alpha-NSe, under an applied pressure of 2 GPa; HSE06+D3(BJ); mean atomic volume: 15.8 Å³/atom